| Compound | Space group | Theory | Spin Hall conductivity in r2SCAN with the spin along its own flow [ħ/e S/cm] | Spin Hall conductivity in r2SCAN [ħ/e S/cm] |
|---|---|---|---|---|
| ScHfSb | P4/nmm | r²SCAN, intrinsic part, bands filled at 300 K | 50 | -53 |
| monoclinic Sc6SbSe5 | C2/m | r²SCAN, intrinsic part, bands filled at 300 K | 47 | -13 |
| tetragonal Ca5Au3 | I4/mcm | r²SCAN, intrinsic part, bands filled at 300 K | 223 | -135 |
| Hf3InN | Cmcm | r²SCAN, intrinsic part, bands filled at 300 K | 97 | -302 |